Calculated properties

When a self-supporting (101)-cut sheet of orthorhombic HfO2 (polar space group Pmn2_1, No. 31) made up of 6 layers of cations ((hkl) on the 3.4 × 5.1 × 3.8 Å cell, H2O coverage of 2 per 26 Å² in-plane cell on each side, faces designated by the polarization before relaxation) is calculated with r2SCAN+rVV10 (remark: not checked against measurements; the film left that phase as it relaxed, and what it became depends on the search), the average bond length d_avg of O coordinated to 4 metal atoms at the surface with negative polarization charge is 2.17 Å, the mean Bader charge q_B of oxygen with 4 cation neighbours at the negatively polarised face is -1.34 e, the mean metal–OH distance for OH bonded to 1 metal atom at the negative polar face is 2.04 Å, the average Bader charge q_B of OH attached to 1 cation on the negatively polarised face is -0.65 e, the mean metal–OH distance for OH bonded to 2 metal atoms at the negative polar face is 2.10 Å and the mean q_Bader of OH bound to 2 cations (P− surface) is -0.67 e.

We ran r2SCAN+rVV10 on a free-standing ZrO2 slab (parent phase: polar orthorhombic Pca21, orientation: (001), cation layers: 6) (polar axis c, with 1 × (O²⁻ added on the positive face and O²⁻ taken off on the negative face) per 27 Å² cell, faces named by its polarization as cut) (remark: not checked against measurements; the film left that phase as it relaxed, and what it became depends on the search) and found that its avg. O bond length (O CN = 4, positive polar face) is 2.25 Å and its mean Bader charge q_B of μ_4-O at the surface on the positive side of the polarization is -1.38 e.